Calculated properties

| crystal | symmetry | theory | volume [Å³ per atom] |
|---|---|---|---|
| tetragonal TiW2Au | P42/mmc | DFT (r2SCAN) | 16.1 |